Ge₂Hf [P6₂22]; Ziman's formula (on r²SCAN's electron-phonon coupling, with PBEsol's spin-orbit correction); temperature coefficient of the phonon-limited resistivity at 300 K (r2SCAN, with any spin-orbit correction): 0.357 % per K
BPdRh(001) slab [Fdd2]; r²SCAN; surface energy per unit area: 2.06 J/m^2
Hf2MoO6 [P-1]; Boltzmann equation in r²SCAN+U (remark: without scattering by spins); r2SCAN+U Boltzmann-transport phonon thermal conductivity anisotropy factor (highest/lowest direction) at T = 300 K: 1.67; smallest principal value of the lattice thermal conductivity tensor at 300 K from the Boltzmann transport equation with r²SCAN+U: 15.02 W/mK; mean phonon thermal conductivity κ_ph at 300 K calculated using r2SCAN with a Hubbard U correction: 19.4 W/mK
SnTa₂(001) slab [I4/mmm]; r²SCAN+rVV10; surface energy per unit area: 2.19 J/m^2
In₃Sc₃Zr₂(001) slab [Immm]; r²SCAN; surface energy per unit area: 1.03 J/m^2
Co₂Ge₃Sc₃ [Cmcm]; r²SCAN; calculated electronic band gap: 0.00 eV
AlCdSSb [R3m]; r²SCAN with spin-orbit coupling; VBM spin splitting (r2SCAN): 0.000 meV; VBM k-linear spin-splitting strength (r2SCAN+SOC): 0.01 eV Å; Rashba contribution to the spin texture at the valence band edge (r2SCAN): 0.00 %; r2SCAN spin splitting at the conduction band minimum: 0.000 meV; linear-in-k spin-splitting parameter of the conduction band edge from r²SCAN: 0.17 eV Å
Cd₂CuInS₄(110) slab [I4̄2m]; r²SCAN; surface energy per unit area: 0.49 J/m^2